Simulation summary

With r2SCAN+D3(BJ), we obtain for Se substituting for Cl in α-BeCl2 (space group Ibam) (1 in 20) a unit-cell parameter a of 5.151 angstrom, a unit-cell parameter b of 9.848 angstrom, a lattice parameter c of 5.213 angstrom, a mean dopant–neighbour distance over the 2 closest atoms of 2.206 angstrom and a lattice volume change on a per-atom basis of 0.798 %.
With r2SCAN meta-GGA, we obtain for B substituting for N (site 1 of 2) in Hf4CN3 (space group R-3m) (1 in 12) a unit-cell parameter a of 3.229 angstrom, a lattice parameter c of 31.58 angstrom, a mean dopant–neighbour distance over the 6 closest atoms of 2.289 angstrom and a lattice volume change on a per-atom basis of 1.259 %.
Calculations on a (11-20) film of InBP2 (about 7 Å thick (on the ordered crystal's own axes)) with DFT (PBE) yield a unit-cell parameter a of 6.326 angstrom, a unit-cell parameter b of 6.357 angstrom, an average nearest-neighbor distance of 2.099 angstrom and a distance between the outermost atomic planes of 6.391 angstrom.
With DFT (PBEsol), we obtain for the point defect La_{Cd} in wurtzite cadmium monoxide (substituted fraction x = 1/18) a unit-cell parameter a of 3.696 angstrom, a lattice parameter c of 5.552 angstrom, a mean dopant–neighbour distance over the 4 closest atoms of 2.293 angstrom and a lattice volume change on a per-atom basis of 0.778 %.
With r2SCAN+D3(BJ), we obtain for the point defect P_{S} (site 1 of 2) in 3R-tungsten(IV) sulfide (space group R3m) (substituted fraction x = 1/24) a unit-cell parameter a of 3.180 angstrom, a lattice parameter c of 18.30 angstrom, a mean dopant–neighbour distance over the 3 closest atoms of 2.424 angstrom and a lattice volume change on a per-atom basis of -0.858 %.
Calculations on Hf substituting for Nb in ScSi2NbO8 (space group I-4m2) (1 in 4) with r2SCAN meta-GGA yield a unit-cell parameter a of 6.516 angstrom, a lattice parameter c of 5.943 angstrom, a mean dopant–neighbour distance over the 8 closest atoms of 2.184 angstrom and a lattice volume change on a per-atom basis of 0.996 %.
With DFT (PBE), we obtain for Zn6S5Se (space group P3m1) a unit-cell parameter a of 3.883 angstrom and a lattice parameter c of 19.06 angstrom.
With DFT (PBE), we obtain for the point defect Pt_{Rh} in RhCuAl4 (space group I422) (substituted fraction x = 1/4) a unit-cell parameter a of 6.064 angstrom, a lattice parameter c of 5.024 angstrom, a mean dopant–neighbour distance over the 10 closest atoms of 2.606 angstrom and a lattice volume change on a per-atom basis of 0.514 %.
With r2SCAN meta-GGA, we obtain for the point defect Ge_{Si} in LaPt3Si (space group Pmm2) (substituted fraction x = 1/6) a unit-cell parameter a of 4.139 angstrom, a unit-cell parameter b of 4.148 angstrom, a lattice parameter c of 5.489 angstrom, a mean dopant–neighbour distance over the 5 closest atoms of 2.452 angstrom and a lattice volume change on a per-atom basis of 0.559 %.
Calculations on nickel trialuminide (NiAl3) (space group R-3m) with DFT (PBE) yield a unit-cell parameter a of 2.863 angstrom and a lattice parameter c of 24.64 angstrom.
With r2SCAN meta-GGA, we obtain for MgZn2O3 (space group Imm2) a unit-cell parameter a of 3.235 angstrom, a unit-cell parameter b of 9.670 angstrom, a lattice parameter c of 4.539 angstrom, a density of 4.750 g/cm3, an average nearest-neighbor distance of 1.966 angstrom and a shortest nearest-neighbor distance of 1.957 angstrom.
With DFT (PBE), we obtain for the point defect Al_{Si} (site 2 of 4) in MoSi2C3 (space group P3m1) (substituted fraction x = 1/16) a unit-cell parameter a of 3.120 angstrom, a lattice parameter c of 16.09 angstrom, a mean dopant–neighbour distance over the 4 closest atoms of 2.003 angstrom and a lattice volume change on a per-atom basis of 0.592 %.